Calculated properties

Task: estimate the r²SCAN on HSE06 geometries result for Ge on N's site in β-Si3N4 [P63/m] (charge +2, spin 1/2, on the N site with 3 Si at a mean 1.73 Å, about C1 symmetry, nucleus: N with 3 Si at 1.68 to 1.75 Å, 3.24 Å from the atom with the most spin) (remark: this charge is never the stable one; in a test radical the isotropic part was over 25% off the all-electron value).
Answer: isotropic ¹⁴N hyperfine coupling a 7.02 MHz and axial ¹⁴N hyperfine coupling b (A∥ = a + 2b) 2.51 MHz